First-principles data

Compound	Symmetry	System	Functional	Remark	Result
the gas-phase protolysis SiH2I2 + HBr → SiHBrI2 + H2	-	-	ωB97X-D3(BJ)	-	ΔS‡ (298 K, 1 bar, singlet path, vs. separated reactants) -133.8 J/(mol K); ΔZPVE from the separated reactants to the singlet TS 1.6 kJ/mol
zinc blende ZnS	F-43m	Zn-site Co, net spin 3 μB at charge 0 and 2 μB at charge -1	DFT (r2SCAN)	-	ΔQ (0/-1) 2.08 amu^½ Å; maximum ionic displacement between the 0 and -1 charge states 0.15 Å
S-covered Mo(211) at a coverage of 8.3 S atoms/nm², starting from the clean surface	-	0.97 nm² cell	r²SCAN+rVV10	a rebuilt layer, which a real surface needn't reach; from a provisional projection; r2SCAN+rVV10's magnetism here may be an artefact	mean ICOHP per S–Mo bond, added S with 3 Mo neighbours -3.37 eV; mean S-Mo bond order (ICOBI) for added S bonded to 3 Mo 0.59
single Au adatom at an A step (with a square microfacet) of Zn(0001)	-	-	r²SCAN+rVV10	this method missed its lab check on barriers; probably depends on the cell's size	downhill exchange barrier at the step, from the upper edge 0.019 eV; saddle-point energy for step descent by exchange relative to the terrace-diffusion saddle point -0.183 eV
amorphous In-Zn oxide (In:Zn = 1:5)	-	O atom (bonded to 1 In and 3 Zn; 3.10 Å from the defect) at an O vacancy holding two H (charge 0; as two H on metals; the missing O was bonded to 2 In and 2 Zn; nearest metals Zn at 2.1 Å, Zn at 2.1 Å, In at 2.2 Å, In at 2.8 Å and Zn at 3.2 Å)	DFT (r2SCAN)	such values missed their lab check; a learned potential made the glass	C_Q(¹⁷O) 2.12 MHz; ηQ 0.12
W segregated to the coincidence interface between Ir(111) and N-terminated wurtzite AlN(000-1)	-	one solute atom per 0.77 nm², matched at 4:3 surface cells, rotated by 30°, AlN strained by 1% and 1%	RPBE	the same calculation in r2SCAN missed its lab check; an idealized interface, with no sites tried inside the AlN; the fracture surfaces are metastable	free-surface minus interface segregation energy per solute atom (Rice-Wang, negative = embrittling), with the solute on the Ir fracture surface -0.11 eV
bare w-ZnO(10-10)	-	ordered monolayer of the phosphonic acid C12H11O3P (R-PO(OH)2 → RPO3H* + H*, R = biphenyl-4-yl, H* on a surface anion)	BEEF-vdW on rev-vdW-DF2 geometries	not checked against measurements; a small difference, which magnifies errors; at one density or more, protons moved, so the layer isn't quite the equation's product	reaction energy ΔEr per molecule inserted into the monolayer (from 2.39 to 2.98 molecules/nm², negative if downhill) -3.5 eV; reaction energy ΔEr per molecule inserted into the monolayer (from 2.98 to 3.98 molecules/nm², negative if downhill) -2.0 eV
interstitial Ni atom in low-density a-SiO2	-	charge 0, mean over cells' lowest sites	r²SCAN+rVV10 on r²SCAN geometries	not checked against measurements; the glass is a bond-switching model	heat of solution relative to bulk Ni 3.17 eV; insertion energy relative to an isolated Ni atom -1.68 eV
antipolar o-HfO2 (Pbca) with 6.25% of cation sites occupied by Y and 3.12% by Mo	-	stress-free, one quasi-random Hf29Y2MoO64 cell	r²SCAN+rVV10	-	effective coordination number of oxygen 3.4; average bond length of O 2.128 Å
low-density amorphous InGaZnO4 (5.53 g/cm³)	-	O atom (bonded to 2 In and 1 Ga; 2.68 Å from the defect) at interstitial H (charge +1; as a hydroxyl; nearest metals In at 2.7 Å, In at 2.8 Å, In at 3.0 Å, Ga at 3.2 Å and Ga at 3.3 Å)	HSE06 on r²SCAN geometries	such values missed their lab check; a learned potential made the glass; includes a lasting rearrangement of the glass	C_Q(¹⁷O) 5.19 MHz
tetragonal perovskite TiPbO3	-	Ti-site Pt	r²SCAN with HSE06 band edges	such peaks were too low in GaN	luminescence band maximum for radiative capture of a hole by the defect with charge -2 0.62 eV
(0001)-oriented beta-Si3N4 with surface concentrations of 6.0 NH2/nm2 and 6.0 NH/nm2	-	reaction N-H* + Mg(EtCp)2 → N-Mg(EtCp)* + EtCpH (first ligand exchange), 1.50 nm² cell	transition-state theory on HSE06-D3(BJ)//r²SCAN+rVV10	r2SCAN+rVV10 missed its lab check on barriers	log10 of the rate constant (s⁻¹) for reaction from the adsorbed state at 100 °C -4.4; log10 of the rate constant (s⁻¹) for reaction from the adsorbed state at 200 °C -0.8; log10 of the rate constant (s⁻¹) for reaction from the adsorbed state at 300 °C 1.5; log10 of the rate constant (s⁻¹) for reaction from the adsorbed state at 400 °C 3.1
gaseous SbCl2(NEt2)	-	name: dichloro(diethylamido)antimony	ωB97X-D3(BJ)	-	zero-point vibrational energy (ZPVE) 3.872 eV
Si(100)-(2×1) with the dangling bond of each dimer atom saturated by H	-	band of the rock of BH2 bonded to B (mixed with the wag of H bonded to two B; one mode per cell) at the reacting site after the step Si-H* + B2H6 → Si-B2H5* + H2, 1.2 nm² cell	DFT (PBEsol)	not checked against measurements; the product may have lower forms; rough, from few k-points	integrated IR absorption intensity per cell, summed over both in-plane polarisations 3.0 km/mol
Br-covered Rh(100) at a coverage of 10.5 Br atoms/nm², starting from the clean surface	-	1.15 nm² cell	RPBE//r²SCAN+rVV10	a rebuilt layer, which a real surface needn't reach; r2SCAN+rVV10 missed its lab check on level shifts; r2SCAN+rVV10's magnetism here may be an artefact	E_vac − EF 5.96 eV; change in work function from the unmodified surface 1.04 eV
exit-channel complex of the gas-phase VOCl3 + SiCl3 → VOCl2 + SiCl4 abstraction	-	doublet	PBE0-D3(BJ)//ωB97X-D3(BJ)	not checked against measurements	relative enthalpy at 298 K (vs. separated reactants) -186.3 kJ/mol
NH2 on O-precovered Ru(0001) (13.8 O/nm²)	-	1.02 nm² cell	r²SCAN+rVV10//rev-vdW-DF2	the same calculation in rev-vdW-DF2 missed its lab check on clean surfaces; the layer rearranges into a higher form than its reference, and a lower one may exist	E_f (vs. NH3(g), H2(g)) 0.22 eV; adsorption energy penalty vs. the clean surface (positive = weaker binding) 1.04 eV
gaseous thiophene	-	-	G0W0@ωB97X-D3(BJ)//ωB97X-D3(BJ)	not checked against measurements	binding energy of the occupied level numbered 10 from the HOMO, degenerate sets counted once 23.0 eV; binding energy of the occupied level numbered 11 from the HOMO, degenerate sets counted once 23.1 eV; binding energy of the occupied level numbered 12 from the HOMO, degenerate sets counted once 27.0 eV
4H-SiC	P63mc	As on Si's site next to Cl on C's site, on the hexagonal site of C and the hexagonal site of Si, net spin 0 μB at charge +2 and 1 μB at charge +1, in a metastable form at charge +2	DFT (r2SCAN)	depends on the cell's size; this method missed its lab check	(2+/+) CTL above the VBM 1.75 eV; (2+/+) CTL below the CBM 0.86 eV
amorphous In-Ga oxide (In:Ga = 2:1)	-	O atom (bonded to 2 In and 1 Ga; 3.30 Å from the defect) at an O vacancy holding one H (charge +1; as H on metal; the missing O was bonded to 2 In and 1 Ga; nearest metals Ga at 1.9 Å, In at 2.1 Å, In at 2.2 Å, In at 3.4 Å and In at 3.6 Å)	LAK on r²SCAN geometries	such values missed their lab check; a learned potential made the glass	C_Q(¹⁷O) -4.45 MHz
GaN(10-10), with one F on each top Ga and one H on each top N	-	band of the antisymmetric Ga-N stretch of NH bonded to three Ga (11 modes per cell), 1.0 nm² cell	rev-vdW-DF2	-	mean length of the bonds involved in the stretch 1.947 Å
NbN	P-6m2	Zr diffusing by the vacancy mechanism, on Nb's site, paired with a vacancy of Nb	RPBE on r²SCAN geometries	not checked against measurements	Eb(solute–vacancy), with Eb > 0 for attraction 0.37 eV
Si(001)/SiO2 interface	-	Si dangling bond (backed by three Si, a model of the Pb1 centre) near the interface, 0.6 Å into the Si from interface 2, total charge 0, reaction: Si-H + H2S → Si-SH + H2	RPBE + transition-state theory with a kT/h prefactor	one path at one site in one model; not checked against measurements	log10(k_reverse [s⁻¹]) at 125 °C, incl. ZPE -8.6; log10(k_reverse [s⁻¹]) at 400 °C, incl. ZPE 0.4
OH occupying one tellurium site in suspended monolayer GaTe	-	-	hybrid DFT (HSE06)	-	maximum stable charge state 1 e; stable charge state, min. -1 e